Calculated properties

Task: estimate the RPBE on r²SCAN geometries result for Y on W's site in W2C in P-31m (rich limits set by the pure elements or spontaneous vacancies, ignoring other compounds) (remark: not checked against measurements).
Answer: solution energy of Y under W-rich conditions, relative to bulk Y 0.21 eV and solution energy of Y under C-rich conditions, relative to bulk Y 0.16 eV